LaNbO4 in I41/a, neutral Nb interstitial, 24-atom cell, from the pure elements; PET-OMat-S (machine-learned potential); defect formation energy: 2.92 eV
ordered Hf0.5Zr0.5SiO4 in I-4, neutral V_Si defect (site 1 of 2), 24-atom supercell, referenced to the pure elements; PW91 (remark: doubtful: it includes the strain energy of another functional's geometry); defect formation energy: 13.67 eV